Computed values

compound	case	functional	remark	log10 of the equilibrium fractional coverage by the intact molecule, ignoring reactions (250 °C)
a-SiO2 slab with 4.1 surface OH per nm²	HfCl4 adsorbed on a full inhibitor layer of acetic acid (bound by AcOH + OH* → C2H3O2* + H2O; 3.4 per nm²), 1.45 nm² cell, gas at 10 Pa	transition-state theory on optB88-vdW//r²SCAN+rVV10	not checked against measurements; one patch of a glass that a learned potential made; the slab has a lower form; with estimated vibrations	-0.7